The (111) surface of TiBO3 [C2/c] (ending in O over TiBO) was studied in r2SCAN+U, where its surface formation energy equals 0.96 J m⁻².